HSE06 gives K4SnPbSe2Te2 (space group Pm) an average distance from Pb to the nearest atom of 2.691 angstrom and an average distance from Sn to the nearest atom of 2.572 angstrom.
PBEsol gives GdCoPb2Si (space group Fmm2) an average distance from Pb to the nearest atom of 2.555 angstrom.